Sc5Zn4Al intermetallic [P4/mmm] / LDA / E_f -0.42 eV per atom
SnZr2Te3Se3 [P3m1] / MACE-MPA-0 (machine-learned potential) (remark: doubtful: it includes the strain energy of another functional's geometry) / E_f -0.82 eV per atom
indium hafnium nitride (InHf5N4) [C2/m] / PET-OMat-S (machine-learned potential) / E_f -0.88 eV per atom
Co4Au [I4/m], spins ferromagnetic / LDA / E_f 0.14 eV per atom
CSe2 [P42/mnm] / PET-OMat-S+D3(BJ) (machine-learned potential) / E_f 0.74 eV per atom
Ni2AuAl intermetallic [P4/mmm] / r2SCAN / E_f -0.33 eV per atom
In4Al2NP5 [Pm] / HSE06 (remark: doubtful: it includes the strain energy of another functional's geometry) / E_f -0.32 eV per atom
Cs3Rb2CuBiSb [R3m] / PET-OMat-S (machine-learned potential) / E_f -0.32 eV per atom
gold sulfide (Au4S3) [I41/amd] / r2SCAN / E_f -0.03 eV per atom
As5P3 [P1], P1 ordering, 42% unlike pairs / MS2 (remark: doubtful: it includes the strain energy of another functional's geometry) / E_f 0.04 eV per atom
WAl5 intermetallic [R32] / MACE-MPA-0 (machine-learned potential) / E_f -0.16 eV per atom
SnSi6C3Ge4 [R3m] / PET-MAD-S 1.6 (machine-learned potential) / E_f 0.32 eV per atom